Q: What does r2SCAN+rVV10//rev-vdW-DF2 give for Ru(acac) adsorbed on Ru(10-11) (acac: acetylacetonate) (remark: the same calculation in rev-vdW-DF2 missed its lab check; close to its periodic image, so may depend on the cell's size)?
A: The energy of formation from Ru(s), CH4(g), H2O(g) and H2(g) is 4.44 eV.

Task: estimate the LAK result for CaNi4Sn2 (I4/mcm) (r2SCAN structure).
Answer: product of bulk resistivity and electron mean free path for current along a, with constant mean free path 22.5 ×10⁻¹⁶ Ω m², ρλ along the c axis at constant λ 10.8 ×10⁻¹⁶ Ω m² and ratio λ/⟨σ⟩ of mean free path to direction-averaged conductivity (constant λ) 16.5 ×10⁻¹⁶ Ω m²